A (10-11) slab of Ag4Au (space group R-3m, #166) (4.9 Å thin film) was studied in vdW-DF-C09, where its work function Φ equals 4.61 eV.

Within r²SCAN, a (110) slab of GaFeV2 (space group Ama2, #40) (9.3 Å thin film) is found to have a work function Φ of 4.37 eV.

Within SOGGA, the (001) surface of Nb2V2C3 (space group C2/m) (14.9 Å film) is found to have a work function Φ of 3.77 eV.

Within PBEsol, a (110) slab of caesium silver iron chloride double perovskite (14.3 Å thin film) (remark: not the ground state) is found to have a work function Φ of 5.64 eV.

A (100) slab of nickel arsenide sulfide (space group Pca21, #29) (11.2 Å thin film) was studied in r²SCAN, where its work function Φ equals 5.11 eV.

Within PBEsol, a (110) slab of Ga5Co4Rh (space group P4/mmm, #123) (4.1 Å thin film) is found to have a work function Φ of 4.81 eV.

A (10-10) slab of Cu2NiPd (space group R-3m, #166) (4.5 Å thin film) was studied in HISS (remark: doubtful), where its work function Φ equals 4.52 eV.

A (100) slab of PtFe3 (space group I4/mmm, #139) (7.3 Å thin film) was studied in r²SCAN, where its work function Φ equals 4.39 eV.